Computed values

a-In–Ga–Zn–O with cation ratio In:Ga:Zn = 1:2:1, O atom (neighbours Ga at 1.84 Å (which has 4 O), Zn at 2.01 Å (4 O), In at 2.11 Å (6 O), In at 2.59 Å (7 O)), quenched, defect-free, sample ID 7, 1 eV broadening applied, energy calibrant: measured ZnO peak by LAK with a full core hole on r2SCAN geometries (remark: not checked against measurements; a learned potential made the glass) => oxygen K-edge photoabsorption cross section at peak 1 of 2 1.15 Mb, cross section at the 2nd of 2 maxima in the O K-edge NEXAFS 0.93 Mb
underdense amorphous InGaZnO4 of density 5.53 g/cm³, O atom (neighbours Ga at 1.83 Å (which has 4 O), Zn at 1.88 Å (4 O), Zn at 1.90 Å (5 O)), quenched, defect-free, sample ID 4, 1 eV broadening applied, energy calibrant: measured ZnO peak by LAK with a full core hole on r2SCAN geometries (remark: not checked against measurements; a learned potential made the glass) => oxygen K-edge photoabsorption cross section at peak 1 of 2 1.09 Mb, cross section at the 2nd of 2 maxima in the O K-edge NEXAFS 0.52 Mb
amorphous In-Zn oxide (In:Zn = 1:2), O atom (neighbours Zn at 2.02 Å (which has 5 O), Zn at 2.13 Å (5 O), In at 2.17 Å (5 O), In at 2.19 Å (5 O); 2.45 Å from the defect) at an O vacancy (charge 0; the missing O was bonded to 2 In and 3 Zn; nearest metals Zn at 2.0 Å, In at 2.0 Å, Zn at 2.1 Å, In at 2.2 Å and Zn at 2.5 Å), 1 eV broadening, energy scale calibrated to ZnO's measured peak by r2SCAN with half a core hole (remark: not checked against measurements; a learned potential made the glass; it may ionize in a larger cell) => oxygen K-edge photoabsorption cross section at peak 1 of 2 1.08 Mb, cross section at the 2nd of 2 maxima in the O K-edge NEXAFS 0.89 Mb
a-InGaO (In:Ga = 3:1), O atom (neighbours In at 2.06 Å (which has 5 O), In at 2.09 Å (4 O), In at 2.14 Å (6 O); 3.53 Å from the defect) at an O vacancy (charge +2; the missing O was bonded to 3 In; nearest metals In at 2.5 Å, In at 2.6 Å, In at 2.9 Å, Ga at 3.1 Å and In at 3.2 Å), convolved with a 1 eV broadening function, energies calibrated on the observed peak of ZnO by r2SCAN with a full core hole (remark: not checked against measurements; a learned potential made the glass; includes a lasting rearrangement of the glass) => oxygen K-edge photoabsorption cross section at peak 1 of 5 0.98 Mb, cross section at the 2nd of 5 maxima in the O K-edge NEXAFS 0.66 Mb, absolute height of the 3rd of 5 oxygen K-edge absorption peaks 0.50 Mb, maximum cross-section of the 4th of 5 peaks in the O K-edge absorption spectrum 0.40 Mb, maximum cross-section of the 5th of 5 peaks in the O K-edge absorption spectrum 0.44 Mb
a-InGaO (In:Ga = 1:2), O atom (neighbours Ga at 1.87 Å (which has 4 O), Ga at 1.89 Å (4 O), Ga at 1.93 Å (4 O); 1.67 Å from the defect) at an O vacancy (charge +2; the missing O was bonded to 1 In and 2 Ga; nearest metals Ga at 2.0 Å, Ga at 2.1 Å, In at 2.2 Å, Ga at 3.3 Å and Ga at 3.5 Å), convolved with a 1 eV broadening function, energies calibrated on the observed peak of ZnO by r2SCAN with a full core hole (remark: not checked against measurements; a learned potential made the glass) => oxygen K-edge photoabsorption cross section at peak 1 of 2 1.48 Mb, cross section at the 2nd of 2 maxima in the O K-edge NEXAFS 1.11 Mb
a-GaZnO (Ga:Zn = 1:2), O atom (neighbours Ga at 1.80 Å (which has 4 O), Zn at 1.91 Å (4 O), Zn at 1.92 Å (4 O)), quenched, defect-free, sample ID 5, 1 eV broadening applied, energy calibrant: measured ZnO peak by r2SCAN with a full core hole (remark: not checked against measurements; a learned potential made the glass) => oxygen K-edge photoabsorption cross section at peak 1 of 3 0.77 Mb, cross section at the 2nd of 3 maxima in the O K-edge NEXAFS 0.93 Mb, absolute height of the 3rd of 3 oxygen K-edge absorption peaks 0.58 Mb
amorphous In-Ga oxide (In:Ga = 1:5), O atom (neighbours Ga at 1.84 Å (which has 4 O), Ga at 1.90 Å (5 O), In at 2.15 Å (5 O)), defect-free, quenched sample 8, 1 eV broadening, energy scale calibrated to ZnO's measured peak by r2SCAN with half a core hole (remark: not checked against measurements; a learned potential made the glass) => oxygen K-edge photoabsorption cross section at peak 1 of 4 1.07 Mb, cross section at the 2nd of 4 maxima in the O K-edge NEXAFS 0.77 Mb, absolute height of the 3rd of 4 oxygen K-edge absorption peaks 0.96 Mb, maximum cross-section of the 4th of 4 peaks in the O K-edge absorption spectrum 0.66 Mb
a-In–Ga–Zn–O with cation ratio In:Ga:Zn = 1:4:1, O atom (of a hydroxyl; neighbours Ga at 1.87 Å (which has 4 O), Ga at 2.15 Å (5 O), In at 2.34 Å (6 O); H at 0.995 Å; 1.0 Å from the defect) at interstitial H (charge +1; as a hydroxyl; nearest metals Ga at 2.2 Å, Zn at 2.4 Å, Ga at 2.7 Å, In at 2.8 Å and In at 2.9 Å), convolved with a 1 eV broadening function, energies calibrated on the observed peak of ZnO by r2SCAN with a full core hole (remark: not checked against measurements; a learned potential made the glass) => oxygen K-edge photoabsorption cross section at peak 1 of 4 1.20 Mb, cross section at the 2nd of 4 maxima in the O K-edge NEXAFS 1.09 Mb, absolute height of the 3rd of 4 oxygen K-edge absorption peaks 0.91 Mb, maximum cross-section of the 4th of 4 peaks in the O K-edge absorption spectrum 0.49 Mb
a-InGaO (In:Ga = 1:1), O atom (neighbours Ga at 1.82 Å (which has 4 O), Ga at 2.08 Å (4 O), In at 2.15 Å (6 O), In at 2.27 Å (6 O); 2.36 Å from the defect) at an O vacancy (charge 0; the missing O was bonded to 1 In and 2 Ga; nearest metals In at 1.5 Å, Ga at 1.8 Å, Ga at 2.5 Å, Ga at 3.0 Å and Ga at 3.6 Å), convolved with a 1 eV broadening function, energies calibrated on the observed peak of ZnO by r2SCAN with half a core hole (remark: not checked against measurements; a learned potential made the glass) => oxygen K-edge photoabsorption cross section at peak 1 of 3 1.33 Mb, cross section at the 2nd of 3 maxima in the O K-edge NEXAFS 0.71 Mb, absolute height of the 3rd of 3 oxygen K-edge absorption peaks 0.52 Mb
a-GaZnO (Ga:Zn = 1:1), O atom (neighbours Ga at 1.86 Å (which has 4 O), Ga at 1.88 Å (4 O), Zn at 2.04 Å (4 O); 3.5 Å from the defect) at an O vacancy (charge 0; the missing O was bonded to 2 Ga and 1 Zn; nearest metals Ga at 1.2 Å, Ga at 1.7 Å, Zn at 2.7 Å, Ga at 3.1 Å and Zn at 3.3 Å), convolved with a 1 eV broadening function, energies calibrated on the observed peak of ZnO by r2SCAN with a full core hole (remark: not checked against measurements; a learned potential made the glass) => oxygen K-edge photoabsorption cross section at peak 1 of 3 1.33 Mb, cross section at the 2nd of 3 maxima in the O K-edge NEXAFS 1.00 Mb, absolute height of the 3rd of 3 oxygen K-edge absorption peaks 0.48 Mb
a-In–Ga–Zn–O with cation ratio In:Ga:Zn = 2:1:2, O atom (of a hydroxyl; neighbours In at 2.10 Å (which has 5 O), In at 2.20 Å (6 O); H at 1.008 Å; 1.01 Å from the defect) at interstitial H (charge +1; as a hydroxyl; nearest metals Zn at 2.5 Å, In at 2.6 Å, In at 2.7 Å, Zn at 2.9 Å and In at 3.1 Å), convolved with a 1 eV broadening function, energies calibrated on the observed peak of ZnO by r2SCAN with a full core hole (remark: not checked against measurements; a learned potential made the glass) => oxygen K-edge photoabsorption cross section at peak 1 of 2 0.76 Mb, cross section at the 2nd of 2 maxima in the O K-edge NEXAFS 1.18 Mb
a-GaZnO (Ga:Zn = 2:1), O atom (neighbours Ga at 1.79 Å (which has 4 O), Ga at 1.83 Å (4 O), Zn at 1.96 Å (4 O)), quenched, defect-free, sample ID 4, 1 eV broadening applied, energy calibrant: measured ZnO peak by r2SCAN with a full core hole (remark: not checked against measurements; a learned potential made the glass) => oxygen K-edge photoabsorption cross section at peak 1 of 2 1.36 Mb, cross section at the 2nd of 2 maxima in the O K-edge NEXAFS 0.54 Mb
a-GaZnO (Ga:Zn = 5:1), O atom (neighbours Ga at 1.84 Å (which has 4 O), Ga at 1.90 Å (5 O), Ga at 2.05 Å (5 O)), quenched, defect-free, sample ID 8, 1 eV broadening applied, energy calibrant: measured ZnO peak by r2SCAN with a full core hole (remark: not checked against measurements; a learned potential made the glass) => oxygen K-edge photoabsorption cross section at peak 1 of 3 1.04 Mb, cross section at the 2nd of 3 maxima in the O K-edge NEXAFS 0.87 Mb, absolute height of the 3rd of 3 oxygen K-edge absorption peaks 0.34 Mb
a-In–Ga–Zn–O with cation ratio In:Ga:Zn = 2:2:1, O atom (of a hydroxyl; neighbours Ga at 1.97 Å (which has 5 O), Ga at 1.99 Å (5 O), Zn at 2.37 Å (5 O); H at 0.990 Å; 0.99 Å from the defect) at interstitial H (charge +1; as a hydroxyl; nearest metals Ga at 2.3 Å, Ga at 2.5 Å, Ga at 2.5 Å, In at 2.6 Å and Zn at 3.0 Å), convolved with a 1 eV broadening function, energies calibrated on the observed peak of ZnO by LAK with a full core hole on r2SCAN geometries (remark: not checked against measurements; a learned potential made the glass) => oxygen K-edge photoabsorption cross section at peak 1 of 2 1.27 Mb, cross section at the 2nd of 2 maxima in the O K-edge NEXAFS 0.42 Mb
a-In–Ga–Zn–O with cation ratio In:Ga:Zn = 2:3:1, O atom (neighbours Ga at 1.80 Å (which has 4 O), In at 2.09 Å (5 O), In at 2.15 Å (5 O); 3.24 Å from the defect) at an O vacancy (charge +2; the missing O was bonded to 2 Ga and 1 Zn; nearest metals Ga at 1.7 Å, Ga at 2.3 Å, Zn at 2.5 Å, Ga at 3.4 Å and Zn at 3.7 Å), convolved with a 1 eV broadening function, energies calibrated on the observed peak of ZnO by LAK with a full core hole on r2SCAN geometries (remark: not checked against measurements; a learned potential made the glass; includes a lasting rearrangement of the glass) => oxygen K-edge photoabsorption cross section at peak 1 of 4 0.94 Mb, cross section at the 2nd of 4 maxima in the O K-edge NEXAFS 0.74 Mb, absolute height of the 3rd of 4 oxygen K-edge absorption peaks 0.62 Mb, maximum cross-section of the 4th of 4 peaks in the O K-edge absorption spectrum 0.42 Mb
amorphous In-Ga-Zn oxide (In:Ga:Zn = 5:1:3), O atom (neighbours Zn at 2.02 Å (which has 4 O), In at 2.04 Å (4 O), Zn at 2.13 Å (4 O), In at 2.23 Å (6 O); 2.51 Å from the defect) at an O vacancy (charge +2; the missing O was bonded to 2 In and 2 Zn; nearest metals In at 2.1 Å, Zn at 2.2 Å, In at 2.6 Å, Zn at 2.8 Å and In at 3.4 Å), 1 eV broadening, energy scale calibrated to ZnO's measured peak by r2SCAN with half a core hole (remark: not checked against measurements; a learned potential made the glass) => oxygen K-edge photoabsorption cross section at peak 1 of 3 1.24 Mb, cross section at the 2nd of 3 maxima in the O K-edge NEXAFS 0.82 Mb, absolute height of the 3rd of 3 oxygen K-edge absorption peaks 0.70 Mb
a-In–Ga–Zn–O with cation ratio In:Ga:Zn = 3:2:1, O atom (neighbours Ga at 1.85 Å (which has 4 O), In at 2.21 Å (5 O), In at 2.28 Å (6 O), In at 2.32 Å (6 O)), quenched, defect-free, sample ID 2, 1 eV broadening applied, energy calibrant: measured ZnO peak by LAK with a full core hole on r2SCAN geometries (remark: not checked against measurements; a learned potential made the glass) => oxygen K-edge photoabsorption cross section at peak 1 of 3 1.09 Mb, cross section at the 2nd of 3 maxima in the O K-edge NEXAFS 1.12 Mb, absolute height of the 3rd of 3 oxygen K-edge absorption peaks 0.67 Mb
amorphous In-Ga-Zn oxide (In:Ga:Zn = 3:1:1), O atom (of a hydroxyl; neighbours In at 2.10 Å (which has 6 O), In at 2.11 Å (5 O), In at 2.25 Å (6 O); H at 0.991 Å; 0.99 Å from the defect) at interstitial H (charge +1; as a hydroxyl; nearest metals In at 2.3 Å, In at 2.6 Å, In at 2.7 Å, In at 2.9 Å and In at 3.3 Å), 1 eV broadening, energy scale calibrated to ZnO's measured peak by r2SCAN with half a core hole (remark: not checked against measurements; a learned potential made the glass; includes a lasting rearrangement of the glass) => oxygen K-edge photoabsorption cross section at peak 1 of 3 0.79 Mb, cross section at the 2nd of 3 maxima in the O K-edge NEXAFS 1.15 Mb, absolute height of the 3rd of 3 oxygen K-edge absorption peaks 0.91 Mb
Ga2O3 (amorphous), O atom (neighbours Ga at 1.83 Å (which has 4 O), Ga at 1.89 Å (6 O), Ga at 2.07 Å (5 O)), quenched, defect-free, sample ID 7, 1 eV broadening applied, energy calibrant: measured ZnO peak by LAK with a full core hole on r2SCAN geometries (remark: not checked against measurements; a learned potential made the glass) => oxygen K-edge photoabsorption cross section at peak 1 of 3 1.12 Mb, cross section at the 2nd of 3 maxima in the O K-edge NEXAFS 1.02 Mb, absolute height of the 3rd of 3 oxygen K-edge absorption peaks 0.37 Mb
a-In–Ga–Zn–O with cation ratio In:Ga:Zn = 1:3:2, O atom (of a hydroxyl; neighbours Ga at 1.88 Å (which has 4 O), In at 2.14 Å (5 O); H at 1.007 Å; 1.01 Å from the defect) at interstitial H (charge +1; as a hydroxyl; nearest metals Ga at 2.4 Å, In at 2.7 Å, In at 2.7 Å, Ga at 3.0 Å and Zn at 3.3 Å), convolved with a 1 eV broadening function, energies calibrated on the observed peak of ZnO by LAK with a full core hole on r2SCAN geometries (remark: not checked against measurements; a learned potential made the glass) => oxygen K-edge photoabsorption cross section at peak 1 of 3 0.69 Mb, cross section at the 2nd of 3 maxima in the O K-edge NEXAFS 0.94 Mb, absolute height of the 3rd of 3 oxygen K-edge absorption peaks 1.45 Mb
amorphous In-Ga-Zn oxide (In:Ga:Zn = 1:1:2), O atom (neighbours Ga at 1.85 Å (which has 5 O), In at 2.10 Å (5 O), In at 2.15 Å (6 O), Zn at 2.38 Å (5 O)), defect-free, quenched sample 5, 1 eV broadening, energy scale calibrated to ZnO's measured peak by r2SCAN with a full core hole (remark: not checked against measurements; a learned potential made the glass) => oxygen K-edge photoabsorption cross section at peak 1 of 3 0.87 Mb, cross section at the 2nd of 3 maxima in the O K-edge NEXAFS 1.18 Mb, absolute height of the 3rd of 3 oxygen K-edge absorption peaks 0.75 Mb
a-InGaO (In:Ga = 2:1), O atom (neighbours Ga at 2.00 Å (which has 5 O), In at 2.08 Å (6 O), Ga at 2.14 Å (6 O), In at 2.19 Å (6 O)), quenched, defect-free, sample ID 2, 1 eV broadening applied, energy calibrant: measured ZnO peak by r2SCAN with a full core hole (remark: not checked against measurements; a learned potential made the glass) => oxygen K-edge photoabsorption cross section at peak 1 of 2 1.12 Mb, cross section at the 2nd of 2 maxima in the O K-edge NEXAFS 0.64 Mb
a-InZnO (In:Zn = 1:1), O atom (neighbours Zn at 2.02 Å (which has 4 O), In at 2.12 Å (5 O), In at 2.16 Å (5 O), Zn at 2.26 Å (4 O); 1.61 Å from the defect) at an O vacancy (charge +2; the missing O was bonded to 2 In and 2 Zn; nearest metals Zn at 2.1 Å, Zn at 2.2 Å, In at 2.3 Å, In at 2.8 Å and In at 3.3 Å), convolved with a 1 eV broadening function, energies calibrated on the observed peak of ZnO by LAK with a full core hole on r2SCAN geometries (remark: not checked against measurements; a learned potential made the glass) => oxygen K-edge photoabsorption cross section at peak 1 of 3 1.02 Mb, cross section at the 2nd of 3 maxima in the O K-edge NEXAFS 0.95 Mb, absolute height of the 3rd of 3 oxygen K-edge absorption peaks 0.49 Mb
a-In–Ga–Zn–O with cation ratio In:Ga:Zn = 1:1:4, O atom (of a hydroxyl; neighbours Zn at 1.97 Å (which has 5 O), Zn at 2.07 Å (5 O), Zn at 2.09 Å (5 O); H at 0.970 Å; 0.97 Å from the defect) at interstitial H (charge +1; as a hydroxyl; nearest metals Zn at 2.4 Å, Zn at 2.4 Å, Zn at 2.5 Å, Zn at 2.7 Å and In at 2.7 Å), convolved with a 1 eV broadening function, energies calibrated on the observed peak of ZnO by r2SCAN with half a core hole (remark: not checked against measurements; a learned potential made the glass) => oxygen K-edge photoabsorption cross section at peak 1 of 2 1.40 Mb, cross section at the 2nd of 2 maxima in the O K-edge NEXAFS 0.99 Mb
a-In–Ga–Zn–O with cation ratio In:Ga:Zn = 2:1:3, O atom (neighbours In at 2.04 Å (which has 4 O), In at 2.13 Å (5 O), In at 2.18 Å (6 O)), quenched, defect-free, sample ID 3, 1 eV broadening applied, energy calibrant: measured ZnO peak by LAK with a full core hole on r2SCAN geometries (remark: not checked against measurements; a learned potential made the glass) => oxygen K-edge photoabsorption cross section at peak 1 of 3 0.66 Mb, cross section at the 2nd of 3 maxima in the O K-edge NEXAFS 0.76 Mb, absolute height of the 3rd of 3 oxygen K-edge absorption peaks 0.81 Mb
amorphous In-Ga-Zn oxide (In:Ga:Zn = 10:1:1), O atom (neighbours In at 2.04 Å (which has 6 O), In at 2.05 Å (5 O), In at 2.11 Å (6 O)), defect-free, quenched sample 5, 1 eV broadening, energy scale calibrated to ZnO's measured peak by r2SCAN with half a core hole (remark: not checked against measurements; a learned potential made the glass) => oxygen K-edge photoabsorption cross section at peak 1 of 2 1.10 Mb, cross section at the 2nd of 2 maxima in the O K-edge NEXAFS 0.86 Mb
a-GaZnO (Ga:Zn = 1:5), O atom (neighbours Zn at 1.92 Å (which has 4 O), Zn at 1.92 Å (3 O), Zn at 1.99 Å (4 O), Zn at 2.08 Å (4 O)), quenched, defect-free, sample ID 5, 1 eV broadening applied, energy calibrant: measured ZnO peak by r2SCAN with half a core hole (remark: not checked against measurements; a learned potential made the glass) => O K-edge XAS cross section at the maximum of the sole peak 1.37 Mb
amorphous In-Zn oxide (In:Zn = 1:5), O atom (neighbours Zn at 1.89 Å (which has 4 O), Zn at 1.92 Å (4 O), Zn at 1.96 Å (4 O), Zn at 2.04 Å (5 O); 3.36 Å from the defect) at an O vacancy (charge +2; the missing O was bonded to 4 Zn; nearest metals Zn at 1.7 Å, Zn at 2.1 Å, Zn at 2.9 Å, Zn at 2.9 Å and Zn at 3.0 Å), 1 eV broadening, energy scale calibrated to ZnO's measured peak by LAK with a full core hole on r2SCAN geometries (remark: not checked against measurements; a learned potential made the glass) => oxygen K-edge photoabsorption cross section at peak 1 of 3 0.93 Mb, cross section at the 2nd of 3 maxima in the O K-edge NEXAFS 0.61 Mb, absolute height of the 3rd of 3 oxygen K-edge absorption peaks 0.60 Mb